Calculated properties

compound & symmetry & case & method & remark & calculated minimum direct band gap [eV] \\
\hline
Ga₄AlN₃P₂(100) surface & C2 & 7.7 Å slab & HISS & doubtful: the cells may differ in a second way, such as a distortion that only some of them made, so their differences needn't come from the stated change & 1.959 \\